First-principles data

Crystal; Case; Functional; Remark; ¹⁷O C_Q [MHz]
glassy InGaZnO4; "O atom (bonded to 2 In, 1 Ga and 1 Zn; 3.29 Å from the defect) at an O vacancy (charge +2; the missing O was bonded to 1 Ga and 3 Zn; nearest metals Zn at 2.1 Å, Zn at 2.6 Å, Zn at 2.7 Å, Ga at 2.9 Å and In at 3.5 Å)"; HSE06 on r2SCAN geometries; "such values missed their lab check; a learned potential made the glass"; 2.53